Computed values

| Compound | Space group | Functional | Result |
|---|---|---|---|
| TaGeAs | C2/m | r2SCAN | bulk modulus 126 GPa |
| Sc$_2$Cu$_2$Si$_3$ | Cmcm | r2SCAN | phonon-limited resistivity at 300 K along the most conductive direction (r2SCAN, with any spin-orbit correction) 22.00 μΩ cm |